Simulation summary

Compound & Symmetry & Case & Theory & Result \\
\hline
Ba$_3$SiAlSn$_2$ & #44 & - & PET-MAD-S 1.6 (machine-learned potential) & bulk modulus K 34 GPa \\
Sr2Ca2AsBiO & I4mm & +3% biaxial strain in the (110) plane & HLE17 & median photon energy hν for optical transitions 3.865 eV \\
Pd$_3$Ni & #65 & - & r2SCAN & wavenumber of the lowest-lying optical phonon at the Brillouin zone centre (negative if imaginary) 68.68 cm-1 \\
BiBaAsO$_6$ & #149 & - & r2SCAN & second-order elastic constant C$_{33}$ 111.7 GPa; second-order elastic constant C$_{44}$ 34.76 GPa; polycrystalline Poisson's ratio ν (Hill average) 0.315; polycrystalline P-wave velocity 4.916 km/s; shear sound speed (polycrystalline) 2.555 km/s; elastic Debye temperature θ$_D$ 341.2 K \\